## Sc3Mo8N16 (P63/mmc), (10-13) surface
r2SCAN results
surface formation energy: 2.3 J/m²

## Zr2Ag2Al (P4/mbm), (111) surface
r2SCAN results
remark: perhaps lowered by a distortion
surface formation energy: 1.5 J/m²

## Ag1 Mg3 O12 P2 Pd1 V1 (110) (C2/c, no. 15)
r2SCAN+rVV10 results
surface formation energy: 0.9 J/m²

## In2 Sn1 Te1 (110) (I-42d, no. 122)
r2SCAN results
surface formation energy: 0.4 J/m²

## Ga1 I4 Tl1 (104) (P21/c, no. 14)
r2SCAN+rVV10 results
surface formation energy: 0.2 J/m²

## KSr2NClF (P3m1), (01-13) surface
r2SCAN results
surface formation energy: 0.4 J/m²

## NiGeTe (P213), (221) surface, no spin
r2SCAN results
surface formation energy: 0.7 J/m²

## P1 Se2 Ti2 (0001) (P63mc, no. 186), another cut of the same face
r2SCAN results
surface formation energy: 0.1 J/m²

## Cu3TaTe2Se2 (F-43m), (100) surface
r2SCAN+rVV10 results
surface formation energy: 0.6 J/m²

## Hg1 Sc2 Se4 (111) (Fd-3m, no. 227)
r2SCAN results
surface formation energy: 0.6 J/m²

## Bi1 Ru4 Sc3 (100) (Im-3m, no. 229)
r2SCAN+rVV10 results
surface formation energy: 2.4 J/m²

## ordered Ti3In0.5Ga0.5 (30-31) (P-6m2, no. 187)
r2SCAN results
surface formation energy: 1.8 J/m²

## In1 Na1 Se2 (21-34) (R-3m, no. 166)
r2SCAN results
surface formation energy: 0.4 J/m²

## LaPt4In (F-43m), (311) surface
r2SCAN results
surface formation energy: 1.3 J/m²

## Sn2(AsO4)(PO4)(OH)2·2H2O (01-2) (P-1, no. 2)
r2SCAN results
surface formation energy: 0.6 J/m²

## In1 Ir1 P4 Si3 (010) (P1, no. 1)
r2SCAN results
surface formation energy: 1.1 J/m²

## ferroelectric orthorhombic HfO2 (111)
r2SCAN results
remark: may be polar
surface formation energy: 1.6 J/m²

## Cs1 Pt4 Si4 (110) (I4/m, no. 87)
r2SCAN results
surface formation energy: 0.8 J/m²

## Ge1 Nb1 Sc1 (001) (P4/nmm, no. 129)
r2SCAN results
surface formation energy: 1.1 J/m²

## Ca2 Ni1 Si3 (001) (Pmmn, no. 59), nonmagnetic calculation
PBEsol results
surface formation energy: 0.5 J/m²

## As3 S4 W2 (0001) (P312, no. 149)
r2SCAN+rVV10 results
surface formation energy: 0.1 J/m²

## Ac1 Al3 (10-11) (P63/mmc, no. 194)
r2SCAN results
surface formation energy: 1.1 J/m²

## Li1 O6 Rh1 Si2 (11-1) (C2/c, no. 15)
r2SCAN results
surface formation energy: 1.6 J/m²

## Y4Pt9Al27 (C2/m), (001) surface
r2SCAN results
surface formation energy: 1.0 J/m²